| formula | symmetry | case | functional | remark | result | measured |
|---|---|---|---|---|---|---|
| NiCo2Cu | Pmm2, no. 25 | shear strain of +1.12% between the [100] and [001] directions | MACE-MPA-0 (machine-learned potential) | - | total energy per atom referenced to zero strain 0.335 meV atom⁻¹; tangential stress 0.862 GPa | - |
| TiCd2SiO6 | Fm-3m, no. 225 | - | r2SCAN+D3(BJ) | - | hole eff. mass (directional harmonic avg.) 1.369 m₀; isotropic shear modulus μ (Hill approximation) 113.8 GPa; isotropic Young's modulus in the Voigt–Reuss–Hill (VRH) scheme 294.0 GPa; C11 362.9 GPa; C12 171.5 GPa | - |
| Ti2PbBaO6 | Pmm2, no. 25 | -1.5% isotropic strain within the (100) plane | AM05 | doubtful: it relaxed to a cell whose proportions differ from the given one's by over 8% | electron effective mass m* 0.68 m₀ | - |
| Sn4S5Se3 | Pm | Pm order with 54% unlike pairs | r2SCAN+D3(BJ) | - | density ρ 4.976 g/cm³; average nearest-neighbor distance ⟨dNN⟩ 2.607 Å; cell length a 6.437 Å; b-axis length 3.724 Å; cell parameter along the c axis 12.14 Å; angle between the a and c axes of the conventional cell 90.34 degrees | - |
| Ni2PtFe2 | I4mm, no. 107 | - | PET-OMat-S (machine-learned potential) | - | isotropic shear modulus μ (Hill approximation) 86.02 GPa; isotropic Young's modulus in the Voigt–Reuss–Hill (VRH) scheme 224.2 GPa; C11 342.5 GPa; C12 78.29 GPa; C13 151.2 GPa; C33 262.8 GPa | - |
| WTa2Ge3 | Cmcm, no. 63 | - | LDA | doubtful: it includes the strain energy of another functional's geometry | E_form 0.27 eV per atom | - |
| Ru2Cu3NaS6 | C2/m, no. 12 | - | WC | - | V/N 19.1 Å³/atom | - |
| Ag2Mg3Li3 | Amm2, no. 38 | +2% equibiaxial strain in (001), other strain components zero | PBEsol | - | average nearest-neighbor distance ⟨dNN⟩ 2.875 Å; distance from magnesium to the closest atom in its first coordination shell 2.831 Å; longest Mg bond length in the first coordination shell 3.089 Å | - |
| TaAlSr2O6 | P4/mmm, no. 123 | +2% equibiaxial strain in (001), other strain components zero | PBEsol | - | calculated direct band gap 1.627 eV | - |
| Si3C2Ge | I-4m2 | +0.8% uniaxial strain along [110] | PBEsol | - | V/N 13.2 Å³/atom | - |
| K4AgAuP2 | C2/m | C2/m order with 33% unlike pairs | r2SCANh | doubtful: it includes the strain energy of another functional's geometry | ΔE relative to the C2/m ordered structure (100% unlike pairs) -5.374 meV atom⁻¹ | - |
| AlFeCo2 | Cmmm, no. 65 | - | PBE | doubtful: it includes the strain energy of another functional's geometry | ΔE relative to the Cmmm ordered structure (50% unlike pairs) -4.705 meV atom⁻¹ | - |
| BaSi6N8 | Imm2, no. 44 | +1% isotropic strain within the (100) plane | HSE06@PBE | - | calculated direct band gap 4.929 eV | - |
| PdNi2 | P-3m1 | -1% uniaxial strain along [0001] | PET-OMat-S (machine-learned potential) | - | total energy per atom referenced to zero strain 1.087 meV atom⁻¹; uniaxial normal stress (compression negative) -2.793 GPa | - |
| KTi2CP | P4mm | -2.25% biaxial strain in the (110) plane | r²SCAN | without LO-TO splitting | highest Γ-point phonon frequency 600 cm^-1 | - |
| elpasolite InKRb2F6 | - | +3.6% equibiaxial strain in (001), other strain components zero | PBE | - | electron effective mass m* 0.57 m₀ | - |
| β-AlCo | - | - | EAM (force field) | - | V/N 13.1 Å³/atom | - |
| ordered Ca0.5Ba0.5ZrO3 | Amm2, no. 38 | - | PBE | - | E_form -3.25 eV per atom | - |
| TaAgO3 | R-3c, no. 167 | +0.75% strain applied along the [0001] axis | revTPSS | - | electron effective mass m* 0.45 m₀ | - |
| InGa3Te4 | P3m1 | on the lattice of InGa3Se4 | PBE+D3(BJ) | - | lowest optical-branch frequency at the BZ center (negative for an imaginary mode) 29.67 cm^-1 | - |
| Hf5CN4 | R-3m, no. 166 | +1.5% isotropic strain within the (0001) plane | LDA | - | density of states within about 0.2 eV of the Fermi energy 0.273 states/eV per atom; total energy per atom referenced to zero strain 7.908 meV atom⁻¹; average of the two in-plane principal stresses (tension taken as positive) 7.916 GPa | - |
| α-GaPO4 | - | +0.75% isotropic strain within the (0001) plane | PBE | - | cell length a 5.047 Å; cell parameter along the c axis 11.21 Å; density ρ 3.316 g/cm³; average nearest-neighbor distance ⟨dNN⟩ 1.596 Å; distance from phosphorus to the closest atom in its first coordination shell 1.547 Å; longest P bond length in the first coordination shell 1.548 Å | unstrained GaPO4 (low-quartz, P3121): a = 4.899, c = 11.034 Å; unstrained GaPO4 (trigonal, P3121): density 3.567 g/cm³ |
| InCdCuO3 | P3m1, no. 156 | - | SCAN | - | density of states within about 0.2 eV of the Fermi energy 0.367 states/eV per atom | - |
| LiLaAg2 | P4/mmm | +0.8% uniaxial strain along [110] | PBEsol | - | cell length a 5.204 Å; cell parameter along the c axis 3.301 Å; density ρ 6.718 g/cm³; average nearest-neighbor distance ⟨dNN⟩ 3.081 Å; distance from lanthanum to the closest atom in its first coordination shell 3.081 Å; longest La bond length in the first coordination shell 3.702 Å | - |